Simulation summary

Calculations on the Hᵢ–Hᵢ complex in AlN (ground-state structure at each charge state q) with HSE (remark: not checked against measurements) yield a V_rel (q = 0) of 4.6 Å3, a slope of the defect formation energy versus biaxial strain in the (001) plane (tensile positive) for charge state 0 of -82 meV/% and a formation energy change per unit tensile strain under [100] uniaxial stress, defect charge 0 of -29 meV/%.
With r²SCAN, we obtain for Ge on N's site in wurtzite GaN (P63mc) (in its lowest form at each charge) (remark: not checked against measurements) a V_rel (q = 0) of 18.2 Å3, a slope of the defect formation energy versus biaxial strain in the (001) plane (tensile positive) for charge state 0 of -290 meV/%, a strain sensitivity of the defect formation energy under [100] uniaxial tensile stress, signed minimum over orientations (q = 0) of -142 meV/% and a strain derivative of the defect formation energy for uniaxial stress along [100] (tensile strain positive), charge state 0, maximum over defect orientations of -76 meV/%.
With r²SCAN, we obtain for the point defect Ni_Si in MoSi₂ (I4/mmm) (remark: it's magnetic in only some functionals) a point-defect relaxation volume from a 225-site supercell calculation of 0.3 Å3, a minimum interatomic distance between the defect atom and Si of 2.44 Å, an off-center displacement of the Ni defect atom of 0.07 Å, a Q_Bader(Ni), defect atom of -0.29 e and an on-site magnetic moment of the Ni point defect, component along the net moment of the supercell of 0.42 μB.
Calculations on the point defect Tiᵢ in 3C-SiC (most stable configuration on the diffusion path) with GGA-PBEsol (remark: not checked against measurements) yield a relaxation volume for q = +4, EF at the VBM of 16.8 Å3 and a charge-state +4 relaxation volume, Fermi level pinned to the conduction band edge of 14.3 Å3.
Calculations on the point defect Cr_Si in Si (ground-state structure at each charge state q) with r²SCAN yield a V_rel (q = 0) of 3.4 Å3, a slope of the defect formation energy versus biaxial strain in the (001) plane (tensile positive) for charge state 0 of -26 meV/% and a formation energy change per unit tensile strain under [110] uniaxial stress, defect charge 0 of -12 meV/%.
With GGA-PBEsol, we obtain for the point defect Au_W in W (remark: this method missed its lab check) a V_rel of 1.4 Å3, a formation energy sensitivity to equibiaxial tensile strain in the (110) plane, ∂E_form/∂ε of -32 meV/% and a dE_f/dε (uniaxial stress ∥ [100], tensile ε > 0) of -12 meV/%.
Calculations on the Hᵢ–Hᵢ complex in HfO₂ (Pca2₁) (ground-state structure at each charge state q) with HSE (remark: not checked against measurements) yield a relaxation volume for q = -2, EF at the VBM of 6.4 Å3, a charge-state -2 relaxation volume, Fermi level pinned to the conduction band edge of 3.6 Å3, a change in formation energy per unit tensile biaxial strain in the (001) plane for charge state -2 with the Fermi level at the valence band maximum of -43 meV/% and a ∂E_form/∂ε for [100] uniaxial loading with free lateral relaxation, tensile strain positive, charge -2, Fermi energy at the VBM of 66 meV/%.
With GGA-PBEsol, we obtain for the point defect Sᵢ in β-Si₃N₄ (most stable configuration on the diffusion path) (remark: not checked against measurements) a V_rel (q = 0) of 4.2 Å3.
With r²SCAN (VASP), we obtain for Mg_Al at the ISF on the (111) plane in Al (Fm3̄m) a relaxation volume at a bulk-like site far from the fault plane of 5.3 Å3.
Calculations on P on Ge's site next to interstitial F in diamond-cubic Ge (Fd-3m) (in its lowest form at each charge) with HSE yield a V_rel (q = 0) of 2.9 Å3, a slope of the defect formation energy versus biaxial strain in the (001) plane (tensile positive) for charge state 0 of -17 meV/%, a strain sensitivity of the defect formation energy under [110] uniaxial tensile stress, signed minimum over orientations (q = 0) of -11 meV/% and a strain derivative of the defect formation energy for uniaxial stress along [110] (tensile strain positive), charge state 0, maximum over defect orientations of -5 meV/%.
Calculations on the Sb_Si–Fᵢ complex in zinc-blende SiGe (ordered alloy, lowest-energy configuration for each charge state) with DD-r²SCAN (remark: not checked against measurements) yield a V_rel (q = 0) of 18.7 Å3, a min. slope of formation energy vs. (001) biaxial tensile strain across orientational variants of the defect, charge 0 of -133 meV/%, a largest (most positive or least negative) strain derivative of the formation energy among defect orientations, (001) biaxial tension, q = 0 of -131 meV/%, a strain sensitivity of the defect formation energy under [110] uniaxial tensile stress, signed minimum over orientations (q = 0) of -77 meV/% and a strain derivative of the defect formation energy for uniaxial stress along [110] (tensile strain positive), charge state 0, maximum over defect orientations of -50 meV/%.
Calculations on the point defect Cr_Ti in anatase TiO₂ (ground-state structure at each charge state q) with DD-r²SCAN (remark: not checked against measurements) yield a V_rel (q = 0) of -2.2 Å3.
Calculations on Ti on Si's site in Ni2Si (Pnma) with r²SCAN yield a point-defect relaxation volume from a 192-site supercell calculation of 4.2 Å3, a minimum interatomic distance between the defect atom and Ni of 2.38 Å, an off-center displacement of the Ti defect atom of 0.16 Å and a Q_Bader(Ti), defect atom of 1.42 e.
With r²SCAN, we obtain for the point defect Cᵢ in rutile SnO₂ (P4₂/mnm) (most stable configuration on the diffusion path) (remark: a rival form or path lies close; an unsure charge correction; not checked against measurements) a relaxation volume for q = +4, EF at the VBM of 8.5 Å3 and a charge-state +4 relaxation volume, Fermi level pinned to the conduction band edge of 42.8 Å3.
Calculations on the point defect C_N in Si₂N₂O (Cmc2₁) (ground-state structure at each charge state q) with r²SCAN (remark: not checked against measurements) yield a V_rel (q = 0) of 5.2 Å3.
Calculations on the point defect B_Ge in α-quartz GeO₂ (ground-state structure at each charge state q) with HSE (remark: not checked against measurements) yield a relaxation volume for q = -1, EF at the VBM of -20.4 Å3, a charge-state -1 relaxation volume, Fermi level pinned to the conduction band edge of -29.4 Å3, a change in formation energy per unit tensile biaxial strain in the (001) plane for charge state -1 with the Fermi level at the valence band maximum of 49 meV/%, a dE_f/dε for uniaxial stress ∥ [100] (ε > 0 in tension, q = -1, EF = E_VBM, min. over orientations) of -2 meV/% and a max ∂E_form/∂ε for [100] uniaxial stress, tension positive, maximum taken over orientations, charge state q = -1, εF = VBM of 28 meV/%.
Calculations on Mn at a substitutional site in C (Fd-3m, no. 227) (lowest formation energy configuration for each q) with DD-r²SCAN yield a V_rel (q = 0) of 8.8 Å3, a min. slope of formation energy vs. (001) biaxial tensile strain across orientational variants of the defect, charge 0 of -480 meV/%, a largest (most positive or least negative) strain derivative of the formation energy among defect orientations, (001) biaxial tension, q = 0 of -448 meV/%, a strain sensitivity of the defect formation energy under [110] uniaxial tensile stress, signed minimum over orientations (q = 0) of -238 meV/% and a strain derivative of the defect formation energy for uniaxial stress along [110] (tensile strain positive), charge state 0, maximum over defect orientations of -222 meV/%.
With HSE, we obtain for the point defect Cr_Al in α-Al₂O₃ (R3̄c) (ground-state structure at each charge state q) (remark: not checked against measurements) a relaxation volume for q = -1, EF at the VBM of 7.8 Å3 and a charge-state -1 relaxation volume, Fermi level pinned to the conduction band edge of -0.5 Å3.
Calculations on the point defect Al_Zn in zinc-blende ZnS (F4̄3m) (ground-state structure at each charge state q) with r²SCAN (remark: not checked against measurements) yield a relaxation volume for q = +1, EF at the VBM of 3.1 Å3, a charge-state +1 relaxation volume, Fermi level pinned to the conduction band edge of 12.5 Å3, a change in formation energy per unit tensile biaxial strain in the (001) plane for charge state +1 with the Fermi level at the valence band maximum of -12 meV/% and a ∂E_form/∂ε for [110] uniaxial loading with free lateral relaxation, tensile strain positive, charge +1, Fermi energy at the VBM of -6 meV/%.
Calculations on the point defect Ni_Al in B2 RuAl (Pm3̄m) with r²SCAN (remark: not checked against measurements) yield a V_rel of -2.4 Å3, a formation energy sensitivity to equibiaxial tensile strain in the (001) plane, ∂E_form/∂ε of 35 meV/% and a dE_f/dε (uniaxial stress ∥ [100], tensile ε > 0) of 12 meV/%.
Calculations on the F_O–N_O complex in InGaZnO₄ (P2/m) (chemically ordered cations, lowest-energy relaxed structure in each charge state) with DD-r²SCAN (remark: not checked against measurements) yield a V_rel (q = 0) of 2.9 Å3, a slope of the defect formation energy versus biaxial strain in the (001) plane (tensile positive) for charge state 0 of -53 meV/% and a formation energy change per unit tensile strain under [100] uniaxial stress, defect charge 0 of -29 meV/%.
With HSE, we obtain for the F_O–V_Y complex in C-type Y₂O₃ (ground-state structure at each charge state q) (remark: not checked against measurements) a relaxation volume for q = -2, EF at the VBM of 11.0 Å3, a charge-state -2 relaxation volume, Fermi level pinned to the conduction band edge of 1.7 Å3, a lower bound over defect orientations of the formation energy change per unit tensile biaxial strain in the (001) plane, charge -2, Fermi level at VBM of -121 meV/%, an upper bound over defect orientations of the formation energy change per unit tensile biaxial strain in the (001) plane, charge -2, Fermi level at VBM of -89 meV/%, a dE_f/dε for uniaxial stress ∥ [110] (ε > 0 in tension, q = -2, EF = E_VBM, min. over orientations) of -83 meV/% and a max ∂E_form/∂ε for [110] uniaxial stress, tension positive, maximum taken over orientations, charge state q = -2, εF = VBM of 7 meV/%.
With HSE, we obtain for the point defect Niᵢ in monoclinic ZrO₂ (P2₁/c) (most stable configuration on the diffusion path) (remark: not checked against measurements) a V_rel (q = 0) of 4.6 Å3.
Calculations on Ti on Mo's site in Mo (Im-3m) with RPBE (remark: the same calculation in PBEsol missed its lab check) yield a V_rel of -0.1 Å3, a formation energy sensitivity to equibiaxial tensile strain in the (110) plane, ∂E_form/∂ε of 1 meV/% and a dE_f/dε (uniaxial stress ∥ [100], tensile ε > 0) of 0 meV/%.
With r²SCAN, we obtain for Mg on Ti's site in Al3Ti (I4/mmm) (D022 structure) a point-defect relaxation volume from a 256-site supercell calculation of 6.0 Å3, a minimum interatomic distance between the defect atom and Al of 2.76 Å and a Q_Bader(Mg), defect atom of 1.58 e.
Calculations on interstitial P in TiSi2 (Cmcm) with r²SCAN (remark: a host atom left its site as it relaxed; another form has nearly the same energy) yield a point-defect relaxation volume from a 216-site supercell calculation of 26.3 Å3, a minimum interatomic distance between the defect atom and Si of 2.08 Å and a Q_Bader(P), defect atom of -1.83 e.
With HSE, we obtain for Ge on P's site in zinc-blende InP (F-43m) (in its lowest form at each charge) a relaxation volume for q = -1, EF at the VBM of 7.1 Å3, a charge-state -1 relaxation volume, Fermi level pinned to the conduction band edge of -7.1 Å3, a change in formation energy per unit tensile biaxial strain in the (001) plane for charge state -1 with the Fermi level at the valence band maximum of -28 meV/% and a ∂E_form/∂ε for [110] uniaxial loading with free lateral relaxation, tensile strain positive, charge -1, Fermi energy at the VBM of -14 meV/%.
With r²SCAN, we obtain for the point defect Ca_Si in CaSi (Cmcm) a point-defect relaxation volume from a 192-site supercell calculation of 27.3 Å3, a minimum interatomic distance between the defect atom and Si of 2.80 Å, an off-center displacement of the Ca defect atom of 0.26 Å and a Q_Bader(Ca), defect atom of 0.46 e.
With DD-r²SCAN, we obtain for Al on Hf's site next to interstitial H in HfZrO4 (Pc) (an ordered alloy, in its lowest form at each charge) (remark: not checked against measurements) a V_rel (q = 0) of -1.0 Å3, a slope of the defect formation energy versus biaxial strain in the (001) plane (tensile positive) for charge state 0 of 39 meV/% and a formation energy change per unit tensile strain under [100] uniaxial stress, defect charge 0 of -54 meV/%.
Calculations on the point defect Nᵢ in β-Ga₂O₃ (C2/m) (ground-state structure at each charge state q) with HSE (remark: not checked against measurements) yield a relaxation volume for q = -1, EF at the VBM of 8.9 Å3, a charge-state -1 relaxation volume, Fermi level pinned to the conduction band edge of 1.5 Å3, a change in formation energy per unit tensile biaxial strain in the (001) plane for charge state -1 with the Fermi level at the valence band maximum of -67 meV/% and a ∂E_form/∂ε for [100] uniaxial loading with free lateral relaxation, tensile strain positive, charge -1, Fermi energy at the VBM of 13 meV/%.